Computed values

Formula & Symmetry & Method & Result \\
\hline
BaNd$_2$S$_4$ & Pnma & r2SCAN+rVV10 & electron effective mass m* 0.58 m_e \\
CoFeSb$_4$O$_{12}$ & Cmmm & r2SCAN+U & hole effective mass along c 34 m_e \\
Pt$_4$Cu$_3$Al & I4/mmm & DFT-r2SCAN & C$_{abs}$/V of a small sphere in water (400–700 nm) 16 μm²/μm³; C$_{abs}$/V of a small sphere in water (700–1350 nm) 5.2 μm²/μm³ \\
Hf2Ru3Sb2 & R3m & DFT-r2SCAN & number of 5p electrons per antimony atom in filled states 3.3; mean energy of the filled antimony 5p states measured from the valence band edge -4.60 eV \\
La$_3$Rh$_2$Pd$_2$Ge$_4$ & Immm & DFT-r2SCAN & CIE L* 70; color coordinate a* 2; color parameter b* -1; CIELAB chroma 2 \\
La$_2$AgScSe$_5$ & Cmc2$_1$ & r2SCAN with spin–orbit coupling & SOC-induced valence-band spin splitting 0.00 meV; coefficient α of the SOC-induced valence-band spin splitting 0.09 eV Å; conduction-electron spin splitting 0.00 meV; spin-splitting strength α in the conduction band 0.10 eV Å \\
Mg$_2$TiSn & P4/mmm & DFT-r2SCAN & reflectance dip wavelength 520 nm; dip reflectance 49 % \\
Cu3CrTe3S & R3m & DFT-r2SCAN & ⟨q$_{Bader}$⟩(Cu) 0.29 e; ⟨q$_{Bader}$⟩(Cr) 1.00 e; ⟨q$_{Bader}$⟩(Te) -0.35 e; ⟨q$_{Bader}$⟩(S) -0.80 e \\
Fe3Pt & I4/mmm & DFT-r2SCAN & avg. Im ε$_{inter}$ for λ from 800 to 2500 nm 34 \\
YAuGa & Pnma & DFT-r2SCAN & shortest Au–Ga distance 2.59 Å; shortest Y–Ga distance 3.07 Å \\
K$_2$PdAs$_2$ & Cmcm & r2SCAN+rVV10 & electron DOS mass m$_{de}$ 4.5 m_e; 300 K effective density of conduction-band states N$_C$ 2.4e+20 per cm³; CB1–CB2 separation 0.00 eV; effective mass of holes 0.88 m_e; effective hole mass for density of states calculations 4.3 m_e; N$_V$ (300 K) 2.3e+20 per cm³ \\
Cd2ZnAsI3 & Pm & r2SCAN+rVV10 & splitting of the top two valence bands 0.31 eV \\
Pb$_2$TeI$_2$ & P$\bar{3}$m1 & r2SCAN+rVV10 shifted to the HSE06 gap & n(0) 3.06; ε$_{inf}$ 9.33; refractive index n (λ = 589 nm) 3.64; long-wavelength Δn 0.077; birefringence Δn at 589 nm 0.171; photon energy hν at the 1 per micron onset of direct absorption 2.39 eV \\
NiCu$_3$ & Pm$\bar{3}$m & DFT-r2SCAN & ħω_p 6.24 eV; Fermi-surface rms average of v$_F$ 6.02 ×10⁵ m/s; figure of merit ρ$_{0λ}$ 7.91 ×10⁻¹⁶ Ω m² \\
BaLu$_2$Te$_4$ & Pnma & r2SCAN+rVV10 & electron DOS mass m$_{de}$ 0.47 m_e; 300 K effective density of conduction-band states N$_C$ 8.1e+18 per cm³; CB1–CB2 separation 0.25 eV; effective mass of holes 0.48 m_e; effective hole mass for density of states calculations 0.72 m_e; N$_V$ (300 K) 1.5e+19 per cm³ \\
Ni$_7$Pd & P$\bar{6}$m2 & DFT-r2SCAN & real permittivity ε′ at 633 nm -16; dielectric loss factor ε″ at 633 nm wavelength 21 \\